- C4K3N4Na in Fmm2, no. 42: r²SCAN average distance d_avg from K to the 8 nearest atoms 3.049 Å
- Au4BrClK2Rb4 in Imm2, no. 44: r²SCAN average distance d_avg from K to the 8 nearest atoms 3.473 Å